bare (111)-oriented iridium surface, surface Ir atom (bonded to 9 Ir, and to F of the adsorbate; level with the adsorbate-free surface's top heavy atom; one of 3 alike) beside reacted SF6 (split into F3S (on Ir) and 3 × F (on Ir)), coverage 0.98 per nm²; r²SCAN on r²SCAN+rVV10 geometries (remark: other products may be lower); Ir Bader charge (ground state): 0.30 e; Bader charge on Ir in the core-hole state, including the charge of the hole: 0.12 e